First-principles data

HSE06-D3(BJ)//r²SCAN+rVV10 gives the reaction O-H* + Sb(OEt)3 → O-Sb(OEt)2* + EtOH (first ligand exchange) on hydroxylated α-cristobalite SiO2(101) with 4.9 single silanols per nm² (in-plane supercell area 1.63 nm²) (remark: r2SCAN+rVV10 missed its lab check on barriers; a lower path may exist) an activation barrier (from the adsorbed state) of 0.60 eV, a transition-state energy (relative to the separated reactants) of -0.74 eV, a reverse barrier (from the adsorbed products) of 0.94 eV and an overall barrier (largest rise from any state to a later one, desorption included) of 0.80 eV.